First-principles data

| Compound | Symmetry | Method | Volume per atom [Å³/atom] |
|---|---|---|---|
| intermetallic PaIrGa<sub>2</sub> | Cmcm, No. 63 | DFT (r2SCAN) | 18.1 |
| Th2Pd2Se | I4/mmm | DFT (PBE) | 23.5 |
| cesium nickel cobalt oxide CsNi<sub>2</sub>CoO<sub>6</sub> | P-31m, No. 162 | r2SCAN+U | 14.3 |
| Ba2MgP2 | Ibam | DFT (r2SCAN) | 30.1 |
| Mg3PdZn3Al2 | P-62m | DFT (r2SCAN) | 16.7 |
| Cs2PbSe2 | C2/c | DFT (r2SCAN) | 43.5 |
| intermetallic NiAgSn<sub>2</sub> | P-3m1, No. 164 | DFT (r2SCAN) | 19.8 |
| barium strontium tin silicide Ba<sub>2</sub>Sr<sub>2</sub>Sn<sub>3</sub>Si | Imm2, No. 44 | DFT (PBEsol) | 34.1 |